Hf$_{2}$S (P6$_{3}$/mmc, no. 194), hafnium-site strontium (SrHf), 1-in-16 replacement by TM -> average DOS within approximately ±0.4 eV of the Fermi level 0.381 states/eV per atom
Mn$_{2}$PtGe (P4/mmm, no. 123), germanium-site zinc (ZnGe), 1-in-8 replacement by r2SCAN+rVV10 -> average DOS within approximately ±0.4 eV of the Fermi level 0.526 states/eV per atom, DOS spin polarization near E$_{F}$ -4.02 %, maximum local spin moment 3.951 μB
1T-NbTe2 (P-3m1) by rVV10 -> average DOS within approximately ±0.4 eV of the Fermi level 0.647 states/eV per atom
SrLa$_{2}$Ag$_{6}$ (P6/mmm, no. 191) by DFT (r2SCAN) -> average DOS within approximately ±0.4 eV of the Fermi level 0.634 states/eV per atom